DFT results

cubic ordered BaHf₀.₅Ti₀.₅O₃ (Fm-3m, no. 225) / r²SCAN0 / calculated smallest direct gap: 5.042 eV
Heusler Co2MnGa (Fm-3m) / r²SCAN / bulk modulus: 186 GPa